DFT results

Calculations on monoclinic HgTlBiSnBr4 in Cm with r2SCAN+D3(BJ) (remark: doubtful) yield a mean electron mass of 0.33 electron masses.

Calculations on trigonal Si3Ge2Sn in P3m1 with DFT-PBEsol (remark: without LO-TO splitting) yield a top optical phonon of 445 cm⁻¹.

Calculations on ZrNb3C3 in R3m (at 3 GPa) with HSE03 yield a volume of 12.7 Å³ per atom.

Calculations on Ag2GeS3 in Cc (-0.5% biaxial strain in the (010) plane) with DFT-HSE06 yield a longest distance from Ge to its first shell of neighbours of 2.328 Å and a strain normal to the (010) plane of 0.422 %.

Calculations on hexagonal HfCuGe in P6_3/mmc with DFT-PBEsol (remark: without LO-TO splitting) yield a top optical phonon of 283 cm⁻¹.

Calculations on Fr2ScInI6 in Fm-3m with SOGGA11 yield a volume of 62.6 Å³ per atom.

With PET-OMAD-S (machine-learned potential), we obtain for rhombohedral Li4CaSb2 in R-3m a volume of 21.2 Å³ per atom.

With DFT-r2SCAN, we obtain for monoclinic EuSrSb2As2 in Pm an energy of formation of -0.92 eV per atom.

Calculations on Cu2AgAu in P2/m (on the lattice of Pd2AgAu) with DFT-r2SCAN yield a density of states within about 0.2 eV of the Fermi level of 0.311 states/eV per atom and a mean Fermi velocity of 10.97 10⁵ m/s.

Calculations on Ca2In3GaTe8 in Pm (+3.6% biaxial strain in the (010) plane) with HSEsol yield a volume of 34.3 Å³ per atom.

With SevenNet-0 (machine-learned potential), we obtain for orthorhombic Rb5H4Cl in Immm a bulk modulus of 13 GPa.

With DFT (LDA), we obtain for monoclinic Mg2Sn2Se3Te in Cm (-1% isotropic strain within the (100) plane) an energy relative to the unstrained cell of 1.272 meV/atom and a mean in-plane stress, positive in tension of -0.861 GPa.